Computed values

Al3AgNi2 (space group P4/mmm) by HISS → average volume per atom 13 Å³ per atom
(1 1 0)-oriented BiCuBa surface (space group I41md), 8.3 Å thin film by HSE06 hybrid DFT → computed minimum direct band gap 0.837 eV
URh2Ge2 (space group P4/nmm), (100) surface, 6.2 Å film by GGA-PBEsol (remark: not the ground state; doubtful: the cell's symmetry or starting geometry may have kept it from a lower structure) → slab thickness between the outermost nuclei 4.661 Å, shortest interatomic distance d_min 2.365 Å
Ti2Hf3Se8Te2, Cl substituting for Se (site 1 of 8) in a sheet, 1 of 16 replaced by HSE06 hybrid DFT (remark: doubtful: it includes the strain energy of another functional's geometry) → substitution energy E_sub -0.3 eV
Nb3Ag2Se6Te (space group Amm2) by optB88-vdW → N(E) within ~0.4 eV of EF 0.422 states/eV per atom
Na4La2TcReN8 (space group C2) by r2SCAN0 → strong-absorption edge at α = 10 × 10⁴ cm⁻¹ 3.708 eV, R at 589 nm 17.51 %, real refractive index (589 nm) 2.439, optical extinction coefficient at a wavelength of 589 nm 0.000, real refractive index (193 nm) 2.090, optical extinction coefficient at a wavelength of 193 nm 1.225
Mg2SrN2 (space group P4mm), Si substituting for N (site 2 of 2), 1 of 16 replaced by LAK (remark: doubtful: it includes the strain energy of another functional's geometry) → substitution energy E_sub 2.6 eV
rock-salt InN (space group Fm-3m), Cl substituting for N, 1 in 16 by GGA-PBEsol → substitution energy E_sub 1.3 eV
Sn4Al2Sr3 (space group C2/m) by WC → N(E) within ~0.4 eV of EF 0.226 states/eV per atom
Co5Mo3 (space group Cmmm) by HSE06 hybrid DFT → θD^el 532.1 K
MgHgSe2 (space group Pmn21) by GGA-PBEsol → formation enthalpy -0.7 eV atom⁻¹
OsBaF6 (space group R-3) by HSE06 hybrid DFT (remark: doubtful) → electron band mass 8.93 mₑ
Mn3CrMg2S8 (space group R-3m), As substituting for S (next to 1 Mg and 3 Mn), 1 of 16 replaced by r2SCAN meta-GGA → substitution energy E_sub 1.5 eV
SnIn (space group Pmmn), Zn substituting for In, x_Zn = 6.25% by GGA-PBEsol → N(E) within ~0.4 eV of EF 0.470 states/eV per atom
(10-10)-oriented Fe3As surface (space group P63/mmc), 8.7 Å thin film by r2SCAN meta-GGA (remark: doubtful) → specific surface energy 1.1 J/m^2
Ti3SiGe2 (space group P63/mmc), neutral Ti vacancy (next to 6 Ge), 36-atom cell by HSE06 hybrid DFT → N(E) within ~0.4 eV of EF 0.299 states/eV per atom